Computed values

## K2NiF4-type Ca2GeO4
HSE06 results
enthalpy of formation: -2.52 eV/atom

## monoclinic ILi2Na3O6 (C2/m, monoclinic)
r2SCAN results
enthalpy of formation: -1.54 eV/atom

## NZP-type As3KO12Zr2
r²SCAN+rVV10 results
enthalpy of formation: -2.31 eV/atom

## tetragonal SbSi9 (I-4m2, tetragonal)
r²SCAN+rVV10 results
enthalpy of formation: 0.13 eV/atom

## cubic Cs2F6NaRh (Fm-3m, cubic)
r²SCAN+rVV10 results
enthalpy of formation: -2.69 eV/atom

## cubic Hg3I2Te2 (I213, cubic)
r²SCAN+rVV10 results
enthalpy of formation: -0.29 eV/atom

## YRhP (P-6m2)
PBEsol results
enthalpy of formation: -1.28 eV/atom

## hexagonal Ge2PtSr2Zn (P-6m2, hexagonal)
r²SCAN+rVV10 results
enthalpy of formation: -0.75 eV/atom

## hexagonal ErO3Sc (P63cm, hexagonal)
r2SCAN results
enthalpy of formation: -3.89 eV/atom

## β-NiZn (Pm-3m)
r2SCAN results
enthalpy of formation: -0.24 eV/atom

## orthorhombic H4Na3Pt (Pmmm, orthorhombic)
PBEsol results
enthalpy of formation: -0.30 eV/atom

## tetragonal Ge2Os2Sr (I4/mmm, tetragonal)
r2SCAN results
enthalpy of formation: -0.26 eV/atom

## trigonal CuLaPSbZn (P3m1, trigonal)
PBE results
enthalpy of formation: -0.63 eV/atom

## rhombohedral AsTl (R-3m, rhombohedral)
r2SCAN results
enthalpy of formation: 0.03 eV/atom

## tetragonal GaLiO2 (I-42d, tetragonal)
r2SCAN results
enthalpy of formation: -2.19 eV/atom

## AgZnF3 (R-3c)
HSE06 results
enthalpy of formation: -1.94 eV/atom

## cubic CLaRh3 (Pm-3m, cubic)
r2SCAN results
enthalpy of formation: -0.41 eV/atom

## trigonal Al2Zn (P-3m1, trigonal)
r2SCAN results
enthalpy of formation: 0.03 eV/atom

## monoclinic Be4K3O18P5 (C2, monoclinic)
r²SCAN+rVV10 results
enthalpy of formation: -2.66 eV/atom

## trigonal AsGeTe (P3m1, trigonal)
r2SCAN results
enthalpy of formation: 0.02 eV/atom

## Mg4ZnO5 (I4/mmm)
r2SCAN results
enthalpy of formation: -2.69 eV/atom

## monoclinic HgCl2·H2O (P21, monoclinic)
r²SCAN+rVV10 results
enthalpy of formation: -0.92 eV/atom

## monoclinic Se3Ti (P21/m, monoclinic), no spin
r²SCAN+rVV10 results
enthalpy of formation: -0.97 eV/atom

## tetragonal AcNiSi3 (I4mm, tetragonal)
r2SCAN results
enthalpy of formation: -0.58 eV/atom